Computed values

With r2SCAN meta-GGA, we obtain for Mg2MnTaN4 in P2/m an absolute local spin moment on Mn including SOC of 3.27 μB and a total spin magnetic moment with spin-orbit coupling of 3.83 μB per formula unit.

Calculations on UI3Br in Cmcm, #63 with r²SCAN+rVV10 yield an absolute local spin moment on U including SOC of 1.85 μB.

Calculations on PuPbK$_2$Te$_4$ in P2/m with r²SCAN+rVV10 yield an absolute local spin moment on Pu including SOC of 4.34 μB.

Calculations on IrRhCoNb in Pmmm with r2SCAN meta-GGA yield an absolute local spin moment on Co including SOC of 1.62 μB.